According to HSE06 ΔSCF on r2SCAN+rVV10 geometries, an In atom (bonded to 3 N, and to O of the surface) of intact adsorbed In(NMe2)3 on amorphous InGaZnO4 with 6.9 OH per nm² (coverage 0.86 per nm²) (remark: its lab check passed, but had no case like this; one small patch, and a learned potential made the glass; the surface is metastable, as it has a lower form) has a ΔBE(In 3d5/2) vs. the substrate peak of 1.23 eV.